Computed values

Task: estimate the r2SCAN+U shifted to the HSE06 gap result for tetragonal RaLaFeO4 in I4mm.
Answer: refractive index at 589 nm (across c) 2.16 and refractive index at 589 nm (along c) 2.19

Task: estimate the r2SCAN+rVV10 shifted to the HSE06 gap result for monoclinic Na2H2P2O6·6H2O in C2/c.
Answer: refractive index at 589 nm (at 19° from c) 1.52, refractive index at 589 nm (along b) 1.53 and refractive index at 589 nm (at 44° from a) 1.54
In experiments on Na2H2P2O6(H2O)6 (phase not stated), the refractive index is 1.5041 (single crystal, at 589 nm, greatest principal value).

Task: estimate the r2SCAN+U+rVV10 shifted to the HSE06 gap result for triclinic CoSb2O3Br2 in P-1.
Answer: refractive index at 589 nm (at 32° from c) 2.14, refractive index at 589 nm (at 23° from b) 2.26 and refractive index at 589 nm (at 30° from a) 2.43

Q: What does r2SCAN+rVV10 shifted to the HSE06 gap give for rhombohedral Cs2HI in R-3m?
A: The refractive index at 589 nm (across c) is 1.74 and the refractive index at 589 nm (along c) is 1.77.

Q: What does r2SCAN shifted to the HSE06 gap give for tetragonal AgPuMo2O8 in I-4?
A: The refractive index at 589 nm (across c) is 2.45 and the refractive index at 589 nm (along c) is 2.37.

Q: What does r2SCAN+rVV10 shifted to the HSE06 gap give for monoclinic SrTcBr6 in C2/m?
A: The refractive index at 589 nm (at 37° from c) is 2.30, the refractive index at 589 nm (along b) is 2.33 and the refractive index at 589 nm (at 21° from a) is 2.37.

Task: estimate the r2SCAN+rVV10 shifted to the HSE06 gap result for triclinic C10H10O5Pb in P-1.
Answer: refractive index at 589 nm (at 23° from c) 1.72, refractive index at 589 nm (at 7° from b) 1.86 and refractive index at 589 nm (at 35° from a) 1.91

Task: estimate the r2SCAN+rVV10 shifted to the HSE06 gap result for triclinic C9H12LiNO3 in P-1.
Answer: refractive index at 589 nm (at 8° from b) 1.53, refractive index at 589 nm (at 28° from a) 1.72 and refractive index at 589 nm (at 26° from c) 1.76

Task: estimate the r2SCAN+rVV10 shifted to the HSE06 gap result for Na2Ag2HgCl6 in C2/m.
Answer: refractive index at 589 nm (at 32° from a) 1.93, refractive index at 589 nm (along b) 2.02 and refractive index at 589 nm (at 50° from c) 2.03

Task: estimate the r2SCAN shifted to the HSE06 gap + SOC result for monoclinic AgBi3Se5 in C2/m.
Answer: refractive index at 589 nm (at 22° from c) 4.54, refractive index at 589 nm (along b) 5.02 and refractive index at 589 nm (at 17° from a) 5.22

Q: What does r2SCAN+rVV10 shifted to the HSE06 gap give for C16H13NO4 in P-1?
A: The refractive index at 589 nm (at 49° from c) is 1.64, the refractive index at 589 nm (another way at 49° from c) is 2.05 and the refractive index at 589 nm (at 35° from b) is 2.23.

Task: estimate the r2SCAN+rVV10 shifted to the HSE06 gap result for K2IF in P4/nmm.
Answer: refractive index at 589 nm (across c) 1.68 and refractive index at 589 nm (along c) 1.66